alpha-Al2O3, selenium on the oxygen site, M_tot = 1 μ_B at q = +5, M_tot = 0 μ_B at q = +4 by HISS (remark: it has rearranged away from the named sites; an unsure charge correction) -> configuration coordinate displacement ΔQ for the +5/+4 transition 2.70 amu^½ Å, largest atomic displacement between the +5 and +4 charge states 0.25 Å
Si, beryllium substitutional, M_tot = 1 μ_B at q = -1, M_tot = 0 μ_B at q = -2 by HISS -> configuration coordinate displacement ΔQ for the -1/-2 transition 1.23 amu^½ Å, largest atomic displacement between the -1 and -2 charge states 0.13 Å
interstitial H near the SiO2/Si0.75Ge0.25(110) interface, with Si0.75Ge0.25 strained to match Si, 5.2 Å from interface 2 in a-SiO2, bonded to 1 O for q = +1 and to 1 Si for q = -1 by HSE06 hybrid DFT (remark: one site in one model; a metastable level; its depth differs with its charge; this method missed its lab check; includes rebonding) -> configuration coordinate displacement ΔQ for the 0/-1 transition 6.9 amu^½ Å
m-ZrO2, germanium on the zirconium site, M_tot = 1 μ_B at q = -1, M_tot = 0 μ_B at q = -2 by HISS (remark: one charge is never the lowest (negative U)) -> configuration coordinate displacement ΔQ for the -1/-2 transition 1.89 amu^½ Å, largest atomic displacement between the -1 and -2 charge states 0.14 Å
m-HfO2, iridium at an interstitial site, M_tot = 2 μ_B at q = +5, M_tot = 1 μ_B at q = +4 by r2SCAN meta-GGA (remark: an unsure charge correction; one charge would lose its carrier to a band) -> configuration coordinate displacement ΔQ for the +5/+4 transition 2.22 amu^½ Å, largest atomic displacement between the +5 and +4 charge states 0.13 Å
α-quartz SiO2 in P3_221, iron at an interstitial site, M_tot = 4 μ_B at q = +2, M_tot = 3 μ_B at q = +1 by HSE06 hybrid DFT -> configuration coordinate displacement ΔQ for the +2/+1 transition 7.04 amu^½ Å, largest atomic displacement between the +2 and +1 charge states 0.76 Å
Ge, copper substitutional, M_tot = 1 μ_B at q = 0, M_tot = 2 μ_B at q = -1 by HISS (remark: the spin is unsure) -> configuration coordinate displacement ΔQ for the 0/-1 transition 1.74 amu^½ Å, largest atomic displacement between the 0 and -1 charge states 0.06 Å
β-Si3N4, arsenic on the nitrogen site, N site, CN = 3 (Si), d_avg = 1.74 Å, M = 0 μB (q = 0), 1 μB (q = -1) by r2SCAN meta-GGA (remark: one charge is never the lowest (negative U)) -> configuration coordinate displacement ΔQ for the 0/-1 transition 2.65 amu^½ Å, largest atomic displacement between the 0 and -1 charge states 0.27 Å
gallium nitride (GaN), pair made of calcium on the gallium site and the nitrogen vacancy, M_tot = 0 μ_B at q = +2, M_tot = 1 μ_B at q = +1 by r2SCAN meta-GGA -> configuration coordinate displacement ΔQ for the +2/+1 transition 3.88 amu^½ Å, largest atomic displacement between the +2 and +1 charge states 0.26 Å
4H-SiC, selenium on the carbon site, C(h) site, total magnetization 1 μ_B (q = +1) and 0 μ_B (q = 0) by HISS -> configuration coordinate displacement ΔQ for the +1/0 transition 1.15 amu^½ Å, largest atomic displacement between the +1 and 0 charge states 0.15 Å
oxygen vacancy near the a-Al2O3/a-InGaZn4O7 interface, z = 2.1 Å into a-Al2O3 (z = 0 at interface 2), bonding neighbors: 3 Al by HSE06 hybrid DFT (remark: one site in one model; one charge is only metastable; a nearby site is lower; a lower state of another sort isn't counted; not converged with the cell's size; a lower structure may be missing; this method missed its lab check; includes rebonding) -> configuration coordinate displacement ΔQ for the +2/+1 transition 15.1 amu^½ Å
oxygen vacancy near the a-SiO2/a-InGaZnO4 interface, z = 3.2 Å into a-SiO2 (z = 0 at interface 1), bonding neighbors: 2 Si by HSE06 hybrid DFT (remark: one site in one model; one charge is only metastable; includes a wider rearrangement of the stack; not converged with the cell's size; this method missed its lab check; includes rebonding) -> configuration coordinate displacement ΔQ for the +2/0 transition 27.9 amu^½ Å